First-principles data

Q: What does r²SCAN give for rhombohedral NaAsS₂ (R3̄m, #166) (remark: doubtful)?
A: The hole mass (harmonic mean over directions) is 0.879 m_e.

Task: estimate the PET-MAD-S 1.6 (machine-learned potential) result for orthorhombic WAl (Cmcm, #63) (remark: without LO-TO splitting).
Answer: top optical phonon 424 cm-1